DFT results

According to DFT-r2SCAN, fcc Ir Σ3(111)[1-10] symmetrical tilt grain boundary with Mg solute (areal solute density 1/0.77 nm⁻²) (remark: this method missed its lab check) has a segregation energy from a substitutional site in bulk Ir (negative if bound) (most stable site) of -0.19 eV.